Calculated properties

DFT-PBEsol predicts that a sheet of Ga3Se2S has an electron band mass of 0.18 mₑ.